{"compound": "Ba4Zr3TiO12 (barium zirconium titanium oxide)", "space_group": "P4/mmm", "method": "r2SCAN meta-GGA", "lattice parameter a [Å]": 4.165, "c [Å]": 16.57, "D_calc [g/cm3]": 6.142, "average nearest-neighbor distance ⟨dNN⟩ [Å]": 2.224}
{"compound": "Pb2SnNb3O9 (lead tin niobium oxide)", "space_group": "P-3m1", "system": "(0001) in-plane biaxial strain of -1.6%", "method": "r2SCAN meta-GGA", "lattice parameter a [Å]": 5.656, "c [Å]": 7.180, "D_calc [g/cm3]": 7.980, "average nearest-neighbor distance ⟨dNN⟩ [Å]": 2.184, "minimum first-shell coordination distance d_min of Sn [Å]": 2.828, "longest Sn bond length in the first coordination shell [Å]": 2.899}